Calculated properties

Q: What does PBE0 give for LiVF5 in C2/c (spins ferromagnetic)?
A: The largest on-site spin moment is 0.951 Bohr magnetons.

Q: What does HSEsol give for a 2D sheet of FeGaO2Cl2 (remark: not the ground state)?
A: The largest on-site spin moment is 4.186 Bohr magnetons.